InGaZnO4 (R3m) with Zr on 25% of the Ga sites (3.1×10²¹ cm⁻³), crystal with Ga and Zn in separate layers, periodic array of neutral dopants, at the undoped r2SCAN lattice, no spin-orbit coupling by LAK on r2SCAN geometries (remark: the same calculation in HSE06 missed its lab check) => optical effective mass along the c axis (undoped host, rigid bands, same electron concentration) 0.960 m₀, in-plane (⊥ c) electron optical mass for the rigid-band host at equal carrier concentration 0.555 m₀
Si3Ge (P-4m2) with Te on 6.25% of the Ge sites (7.5×10²⁰ cm⁻³), ordered alloy, periodic array of neutral dopants, at the undoped r2SCAN lattice, no spin-orbit coupling by HSE06 on r2SCAN geometries (remark: this method missed its lab check) => optical effective mass along the c axis (undoped host, rigid bands, same electron concentration) 0.470 m₀, in-plane (⊥ c) electron optical mass for the rigid-band host at equal carrier concentration 0.435 m₀
SnO2 (P42/mnm) doped on the O site at an atomic ratio Cl/(Cl+O) of 2.08% (1.1×10²¹ cm⁻³), periodic array of neutral dopants, at the undoped r2SCAN lattice, site symmetry mm2, no spin-orbit coupling by TASK on r2SCAN geometries (remark: the same calculation in HSE06 missed its lab check; another form is close in energy, and other methods may prefer it) => optical effective mass along the c axis (undoped host, rigid bands, same electron concentration) 0.366 m₀, in-plane (⊥ c) electron optical mass for the rigid-band host at equal carrier concentration 0.442 m₀
hafnium-doped R3m InGaZnO4 with a dopant concentration of 1.4×10²¹ cm⁻³ (11.1% of the zinc sites), crystal with Ga and Zn in separate layers, periodic array of neutral dopants, at the undoped r2SCAN lattice, no spin-orbit coupling by TASK on r2SCAN geometries (remark: the same calculation in HSE06 missed its lab check) => optical effective mass along the c axis (undoped host, rigid bands, same electron concentration) 1.08 m₀, in-plane (⊥ c) electron optical mass for the rigid-band host at equal carrier concentration 0.531 m₀
As-doped 2H-MoSe2 (P63/mmc, 6.25% of Se sites substituted, 2.0×10²¹ cm⁻³), bulk layered crystal, periodic array of neutral dopants, at the undoped r2SCAN+rVV10 lattice, no spin-orbit coupling by r2SCAN on r2SCAN+rVV10 geometries (remark: the same calculation in HSE06 missed its lab check) => m*_opt along c (rigid-band model of the undoped host at the same hole density) 1.53 m₀, m_opt,⊥c of the pristine host under rigid-band hole doping to the same carrier concentration 0.905 m₀
bulk GaN (P63mc) in which beryllium occupies 6.25% of the gallium positions (impurity density 2.7×10²¹ cm⁻³), periodic array of neutral dopants, at the undoped r2SCAN lattice, no spin-orbit coupling by LAK on r2SCAN geometries (remark: the same calculation in HSE06 missed its lab check) => m*_opt along c (rigid-band model of the undoped host at the same hole density) 1.44 m₀, m_opt,⊥c of the pristine host under rigid-band hole doping to the same carrier concentration 1.46 m₀
Nb-doped 2H-MoTe2 (P63/mmc, 12.5% of Mo sites substituted, 1.6×10²¹ cm⁻³), bulk layered crystal, periodic array of neutral dopants, at the undoped r2SCAN+rVV10 lattice, no spin-orbit coupling by HSE06 on r2SCAN+rVV10 geometries (remark: this method missed its lab check) => m*_opt along c (rigid-band model of the undoped host at the same hole density) 2.51 m₀, m_opt,⊥c of the pristine host under rigid-band hole doping to the same carrier concentration 1.04 m₀
germanium-doped R3m InGaZnO4 with a dopant concentration of 3.1×10²¹ cm⁻³ (25% of the gallium sites), crystal with Ga and Zn in separate layers, periodic array of neutral dopants, at the undoped r2SCAN lattice, no spin-orbit coupling by DFT (r2SCAN) (remark: the same calculation in HSE06 missed its lab check) => optical effective mass along the c axis (undoped host, rigid bands, same electron concentration) 1.01 m₀, in-plane (⊥ c) electron optical mass for the rigid-band host at equal carrier concentration 0.561 m₀
InGaZnO4 (R3m) with Y on 25% of the Zn sites (3.1×10²¹ cm⁻³), crystal with Ga and Zn in separate layers, periodic array of neutral dopants, at the undoped r2SCAN lattice, no spin-orbit coupling by LAK on r2SCAN geometries (remark: the same calculation in HSE06 missed its lab check) => optical effective mass along the c axis (undoped host, rigid bands, same electron concentration) 0.960 m₀, in-plane (⊥ c) electron optical mass for the rigid-band host at equal carrier concentration 0.555 m₀
GaN (P63mc) with Sn on 1.39% of the Ga sites (6.1×10²⁰ cm⁻³), periodic array of neutral dopants, at the undoped r2SCAN lattice, no spin-orbit coupling by DFT (r2SCAN) (remark: the same calculation in HSE06 missed its lab check) => optical effective mass along the c axis (undoped host, rigid bands, same electron concentration) 0.343 m₀, in-plane (⊥ c) electron optical mass for the rigid-band host at equal carrier concentration 0.386 m₀
heavily Sb-doped ZnO (P6₃mc) at a doping level of 5.9×10²⁰ cm⁻³ (1.39% of Zn replaced), periodic array of neutral dopants, at the undoped r2SCAN lattice, site symmetry 3m, no spin-orbit coupling by TASK on r2SCAN geometries (remark: the same calculation in HSE06 missed its lab check; another form is close in energy, and other methods may prefer it) => optical effective mass along the c axis (undoped host, rigid bands, same electron concentration) 0.386 m₀, in-plane (⊥ c) electron optical mass for the rigid-band host at equal carrier concentration 0.404 m₀
3.0×10²¹ cm⁻³ Al-doped SiC (polytype 4H, P63mc, Si-site dopant fraction 6.25%), periodic array of neutral dopants, site beside 4 C (hexagonal), at the undoped r2SCAN lattice, site symmetry 3m, no spin-orbit coupling by DFT (r2SCAN) (remark: the same calculation in HSE06 missed its lab check; another form is close in energy, and other methods may prefer it) => m*_opt along c (rigid-band model of the undoped host at the same hole density) 1.08 m₀, m_opt,⊥c of the pristine host under rigid-band hole doping to the same carrier concentration 1.16 m₀
2H-WSe2 (P63/mmc) with Nb on 4.17% of the W sites (6.7×10²⁰ cm⁻³), bulk layered crystal, periodic array of neutral dopants, at the undoped r2SCAN+rVV10 lattice, no spin-orbit coupling by TASK on r2SCAN+rVV10 geometries (remark: the same calculation in HSE06 missed its lab check) => m*_opt along c (rigid-band model of the undoped host at the same hole density) 1.18 m₀, m_opt,⊥c of the pristine host under rigid-band hole doping to the same carrier concentration 0.708 m₀
heavily Si-doped ZnO (P6₃mc) at a doping level of 5.9×10²⁰ cm⁻³ (1.39% of Zn replaced), periodic array of neutral dopants, at the undoped r2SCAN lattice, no spin-orbit coupling by LAK on r2SCAN geometries (remark: the same calculation in HSE06 missed its lab check) => optical effective mass along the c axis (undoped host, rigid bands, same electron concentration) 0.458 m₀, in-plane (⊥ c) electron optical mass for the rigid-band host at equal carrier concentration 0.475 m₀
2H-MoS2 (P63/mmc) with Nb on 2% of the Mo sites (3.7×10²⁰ cm⁻³), bulk layered crystal, periodic array of neutral dopants, at the undoped r2SCAN+rVV10 lattice, no spin-orbit coupling by r2SCAN on r2SCAN+rVV10 geometries (remark: the same calculation in HSE06 missed its lab check) => m*_opt along c (rigid-band model of the undoped host at the same hole density) 0.913 m₀, m_opt,⊥c of the pristine host under rigid-band hole doping to the same carrier concentration 0.734 m₀
heavily Ga-doped ZnO (P6₃mc) at a doping level of 8.8×10²⁰ cm⁻³ (2.08% of Zn replaced), periodic array of neutral dopants, at the undoped r2SCAN lattice, no spin-orbit coupling by LAK on r2SCAN geometries (remark: the same calculation in HSE06 missed its lab check) => optical effective mass along the c axis (undoped host, rigid bands, same electron concentration) 0.427 m₀, in-plane (⊥ c) electron optical mass for the rigid-band host at equal carrier concentration 0.443 m₀
heavily indium-doped Si3Ge (P-4m2) with 12.5% germanium-site substitution (1.5×10²¹ cm⁻³), ordered alloy, periodic array of neutral dopants, at the undoped r2SCAN lattice, no spin-orbit coupling by DFT (r2SCAN) (remark: the same calculation in HSE06 missed its lab check) => m*_opt along c (rigid-band model of the undoped host at the same hole density) 0.374 m₀, m_opt,⊥c of the pristine host under rigid-band hole doping to the same carrier concentration 0.373 m₀
tantalum-doped 2H-WSe2 (P63/mmc) at a doping level of 6.7×10²⁰ atoms/cm³ (4.17% W-site substitution), bulk layered crystal, periodic array of neutral dopants, at the undoped r2SCAN+rVV10 lattice, no spin-orbit coupling by LAK on r2SCAN+rVV10 geometries (remark: the same calculation in HSE06 missed its lab check) => m*_opt along c (rigid-band model of the undoped host at the same hole density) 1.14 m₀, m_opt,⊥c of the pristine host under rigid-band hole doping to the same carrier concentration 0.730 m₀
V-doped 2H-MoS2 (P63/mmc, 12.5% of Mo sites substituted, 2.3×10²¹ cm⁻³), bulk layered crystal, periodic array of neutral dopants, at the undoped r2SCAN+rVV10 lattice, no spin-orbit coupling by TASK on r2SCAN+rVV10 geometries (remark: the same calculation in HSE06 missed its lab check) => m*_opt along c (rigid-band model of the undoped host at the same hole density) 1.17 m₀, m_opt,⊥c of the pristine host under rigid-band hole doping to the same carrier concentration 0.853 m₀
InGaZnO4 (R3m) with [Si_Zn] = 7.7×10²⁰ cm⁻³ (6.25% of all Zn sites), crystal with Ga and Zn in separate layers, periodic array of neutral dopants, at the undoped r2SCAN lattice, site symmetry m, no spin-orbit coupling by TASK on r2SCAN geometries (remark: the same calculation in HSE06 missed its lab check) => optical effective mass along the c axis (undoped host, rigid bands, same electron concentration) 0.655 m₀, in-plane (⊥ c) electron optical mass for the rigid-band host at equal carrier concentration 0.456 m₀
tungsten-doped R3m InGaZnO4 with a dopant concentration of 1.4×10²¹ cm⁻³ (11.1% of the gallium sites), crystal with Ga and Zn in separate layers, periodic array of neutral dopants, at the undoped r2SCAN lattice, site symmetry m, no spin-orbit coupling by TASK on r2SCAN geometries (remark: the same calculation in HSE06 missed its lab check; another form is close in energy, and other methods may prefer it) => optical effective mass along the c axis (undoped host, rigid bands, same electron concentration) 0.557 m₀, in-plane (⊥ c) electron optical mass for the rigid-band host at equal carrier concentration 0.444 m₀
ZnO (P63mc) with Zr on 6.25% of the Zn sites (2.6×10²¹ cm⁻³), periodic array of neutral dopants, at the undoped r2SCAN lattice, no spin-orbit coupling by TASK on r2SCAN geometries (remark: the same calculation in HSE06 missed its lab check) => optical effective mass along the c axis (undoped host, rigid bands, same electron concentration) 0.639 m₀, in-plane (⊥ c) electron optical mass for the rigid-band host at equal carrier concentration 0.683 m₀
2H-WSe2 (P63/mmc) with As on 2.08% of the Se sites (6.7×10²⁰ cm⁻³), bulk layered crystal, periodic array of neutral dopants, at the undoped r2SCAN+rVV10 lattice, no spin-orbit coupling by LAK on r2SCAN+rVV10 geometries (remark: the same calculation in HSE06 missed its lab check) => m*_opt along c (rigid-band model of the undoped host at the same hole density) 1.14 m₀, m_opt,⊥c of the pristine host under rigid-band hole doping to the same carrier concentration 0.730 m₀
bulk ZnO (P63mc) in which germanium occupies 2.78% of the zinc positions (impurity density 1.2×10²¹ cm⁻³), periodic array of neutral dopants, at the undoped r2SCAN lattice, no spin-orbit coupling by DFT (r2SCAN) (remark: the same calculation in HSE06 missed its lab check) => optical effective mass along the c axis (undoped host, rigid bands, same electron concentration) 0.551 m₀, in-plane (⊥ c) electron optical mass for the rigid-band host at equal carrier concentration 0.573 m₀